Simulation summary

Crystal, Space group, Theory, Atomic volume [A^3/atom]
Cs3Bi(AsO4)2, No. 164, r2SCAN, 19.7
La3BiAs, No. 62, r²SCAN+rVV10, 32.3